Within B2GP-PLYP-D3(BJ)//ωB97X-D3(BJ), the gas-phase dissociative electron attachment e⁻ + CrCp(CO)2(NO) → Cr(CO)2(NO)⁻ + Cp (remark: not checked against measurements; the double hybrid and the other functionals disagree) is found to have a reaction threshold energy from thermochemistry at 0 K of 5.22 eV.
Within rev-vdW-DF2//r²SCAN+rVV10, hexafluoroacetylacetone (enol) adsorbed on hydroxylated monoclinic HfO2(-111), with 2.3 terminal OH, 2.3 bridging OH and 2.3 H2O per nm² (coverage 0.76 per nm², intact) (remark: not checked against measurements; at best metastable, as a reacted form is lower in r2SCAN+rVV10; a bond of the surface opens) is found to have an adsorption energy E_ads (negative = exothermic) of -0.49 eV.
Within PBEsol (partly with r²SCAN force constants) + T-matrix and Boltzmann transport, a Cl_{Sb} center in AlSb (F-43m, #216) (neutral, Cl relaxed off the site, like an interstitial beside a vacancy) (remark: the same calculation in r2SCAN missed its lab check; rough, as a distortion around the defect is nearly unstable) is found to have a lattice thermal conductivity κ_L (300 K, 1e17 defects/cm³) of 40.6 W m⁻¹ K⁻¹, a phononic thermal conductivity at room temperature with 1 × 10¹⁸ defects per cubic centimeter of 38.9 W m⁻¹ K⁻¹, a k_L (300 K, defect conc. 1e19 cm⁻³) of 29.6 W m⁻¹ K⁻¹, a k_ph (300 K, defect conc. 1e20 cm⁻³) of 13.2 W m⁻¹ K⁻¹ and a κ_lat(300 K) at a defect concentration of 1×10²¹ cm⁻³ of 4.44 W m⁻¹ K⁻¹.
An Ir_{Ti} center in rutile (TiO2) (net spin 2 μB at charge +1 and 1 μB at charge 0) was studied in DD-r²SCAN + one-dimensional multiphonon theory with HSE06 coupling (remark: depends on the cell's size; the host also self-traps holes; depends on where the coupling is taken; such values missed their lab check badly, and real capture can be far faster), where its σ_p(T = 300 K) for direct multiphonon capture of a hole at a defect of charge 0 equals 1.4e-17 cm².
Within r²SCAN+rVV10 on rev-vdW-DF2 geometries, an ordered monolayer of the phosphonic acid C10H6F17O3P (R-PO(OH)2 → RPO3* + H2, R = 1H,1H,2H,2H-perfluorodecyl) on adsorbate-free Ag(111) surface (2.78 molecules per nm², 1 per cell) (remark: not checked against measurements) is found to have an average reaction energy per adsorbate (uncoated surface and gas as reference, negative = favourable) of -1.05 eV and a Φ_bare of 4.53 eV.
Within r²SCAN+rVV10, a Cl atom (bonded to Hf, and to In of the surface) of intact adsorbed HfCl4 on bare bixbyite In2O3(111) (coverage 0.56 per nm²) (remark: partly dissociated, with a bond stretched by over 18%; at best metastable, as a reacted form is lower) is found to have a bond length d(Cl-Hf) of 2.88 Å, a Cl–In(surf) bond length of 2.66 Å and a height above the topmost non-hydrogen atom of the adsorbate-free surface of 0.9 Å.
Within DD-PBE0, fluorine incorporated in place of oxygen in an amorphous InGaZnO4 network quenched at 270 kelvin per picosecond (at an O site originally bonded to Zn at 1.87 Å, Zn at 1.98 Å, In at 2.08 Å, In at 2.22 Å) (remark: a learned potential made the glass; not checked against measurements; one site in one model) is found to have a reaction energy ΔE for V_O (charge 0) + ½F2 → filled site (charge +1) with E_F at the conduction band minimum (negative if favourable) of -4.52 eV and a reaction energy ΔE for V_O (charge +2) + ½F2 → filled site (charge +1) with E_F at the conduction band minimum (negative if favourable) of -6.08 eV.
Within ωB97M-V/C-PCM//B3LYP-D4, the cleavage of the Si-H bond of SiH(GeH3)2-H (a cluster model of SiGe) by HF2⁻ with NH4⁺ in aqueous solution (3 further explicit waters, etchant at 1 mol/L, its parts already together, associative path) (remark: this method missed its lab check; the change with temperature is unreliable) is found to have a log10 k (Eyring, per bond, k in s⁻¹, 80 °C, 1 M preassociated etchant) of -1.9.